PET-OMat-S (machine-learned potential) gives yttrium scandium indium phosphide (Y$_{2}$Sc$_{3}$InP$_{6}$) (No. 8) (remark: without LO-TO splitting) a highest Γ-point phonon frequency of 323 1/cm.
RPBE gives GeSiC (Imm2) (+2% biaxial strain in the (001) plane, other dimensions held) an electronic density of states near the Fermi level (within about 0.2 eV) of 0.041 states/eV per atom.
LDA predicts that GaGe$_{2}$InTe$_{5}$ (No. 156) (lattice parameters set to ScGe$_{2}$InTe$_{5}$ values) has an electronic density of states near the Fermi level (within about 0.2 eV) of 0.332 states/eV per atom.
PBEsol gives ordered Hg$_{0.5}$Zn$_{0.5}$S$_{0.625}$Se$_{0.375}$ (No. 8) (uniaxial strain ∥ [100]: +2%) a cell volume per atom of 23.5 Å3/atom.
PET-OMat-S (machine-learned potential) gives ordered Ti$_{1.5}$Hf$_{1.5}$AlC$_{2}$ (No. 164) an elastic stiffness coefficient c$_{44}$ of 105.9 GPa.
PBEsol predicts that manganese germanide (Mn$_{3}$Ge) (No. 223) (+2% axial strain along [001] at fixed cross-section) has a magnetic moment per atom of 0.62 Bohr magnetons per atom. When unstrained Mn3Ge (D0_22, I4/mmm) is measured, the saturation moment per atom is 0.23 μB (298 K, composition Mn3.4Ge).
PBE gives GaBAsSb (No. 160) a bulk modulus B$_{0}$ of 74 GPa.
PBE0@PBE predicts that Li4NH (I41/a) has a calculated lowest direct bandgap of 4.135 eV.
PBE predicts that niobium tungsten oxide (NbWO$_{4}$) (No. 65) ((001) biaxial strain, ε$_{∥}$ = +3%, ε$_{⊥}$ = 0) has an electronic density of states near the Fermi level (within about 0.2 eV) of 0.534 states/eV per atom, a strain energy of 38.40 meV per atom and a mean in-plane stress (negative in compression) of 16.32 GPa.
PET-OMat-S (machine-learned potential) predicts that indium gallium arsenide (In$_{2}$GaAs$_{3}$) (No. 44) ([001], [100] shear strain component = +2.25%) has a lowest zone-center optical phonon frequency (negative if imaginary) of 52.40 1/cm.
PBE gives WC-type niobium mononitride (+1% biaxial strain parallel to (0001)) a cell parameter a of 2.989 angstrom, a unit-cell edge length c of 2.871 angstrom, a density ρ of 7.990 g/cc, a nearest-neighbor distance averaged over all atoms of 2.245 angstrom, a shortest Nb–neighbor distance in the first coordination shell of 2.245 angstrom and a maximum first-shell bond length around niobium of 2.245 angstrom. Experiment gives unstrained NbN (WC type, P-6m2) a = 2.95, c = 2.772 Å (N-deficient, NbN0.80-NbN0.90). Experiment gives unstrained NbN (fcc, Fm-3m) a density of 8.41 g/cm³ (from lattice parameter).
rev-vdW-DF2 predicts that a nanosheet of ordered PbSe$_{0.5}$S$_{0.5}$ (remark: doubtful: it includes the strain energy of another functional's geometry) has an E$_{form}$ of -0.43 eV per atom.
r²SCAN+rVV10 gives lead metastannate (No. 63) (lattice parameters set to PbGeO$_{3}$ values) a Debye temperature (elastic) of 397.4 K.
TPSS predicts that Ti$_{6}$AlSiC$_{4}$ (No. 187) has a calculated energy band gap of 0.00 eV.
MACE-MPA-0+D3(BJ) (machine-learned potential) gives ordered Sn$_{0.8}$Si$_{0.2}$Se$_{2}$ (No. 164) an elastic stiffness coefficient c$_{44}$ of 7.77 GPa and a Poisson's ratio (Hill) of 0.261.
PET-MAD-S 1.6 (machine-learned potential) gives tungsten molybdenum sulfide (W$_{2}$MoS$_{9}$) (No. 164) a cell volume per atom of 25.3 Å3/atom.